First-principles data

perovskite VKF3 / r2SCAN+U+rVV10 / density ρ 3.50 g/cm³ / E_hull (compound itself excluded from the hull) -24 meV atom⁻¹
Cu2O5Se (C2/m, no. 12) / r2SCAN / density ρ 4.65 g/cm³ / E_hull (compound itself excluded from the hull) 58 meV atom⁻¹ / E_coh 3.72 eV atom⁻¹
Mn3As2 (F-43m, no. 216) / r2SCAN / density ρ 5.04 g/cm³ / E_hull (compound itself excluded from the hull) 77 meV atom⁻¹ / E_coh 3.45 eV atom⁻¹
YIr2BeB (F222) / PBE / density ρ 10.62 g/cm³ / E_hull (compound itself excluded from the hull) -13 meV atom⁻¹ / E_coh 6.46 eV atom⁻¹ / DOS at the Fermi level 0.23 per eV per atom
Fe2Cs6O5 (C2/m, no. 12) / r2SCAN / density ρ 4.91 g/cm³ / E_hull (compound itself excluded from the hull) -9 meV atom⁻¹ / E_coh 3.53 eV atom⁻¹
Co5Ti2Hf3As5 (R3m, no. 160) / r2SCAN / density ρ 9.37 g/cm³ / E_hull (compound itself excluded from the hull) 9 meV atom⁻¹ / E_coh 5.25 eV atom⁻¹
LuNaF4 (I41/amd, no. 141) / r2SCAN / density ρ 6.05 g/cm³ / E_hull (compound itself excluded from the hull) 18 meV atom⁻¹ / E_coh 5.42 eV atom⁻¹
Tl3LiBr6 (P-3m1, no. 164) / r2SCAN+rVV10 / density ρ 5.96 g/cm³ / E_hull (compound itself excluded from the hull) 25 meV atom⁻¹ / E_coh 2.70 eV atom⁻¹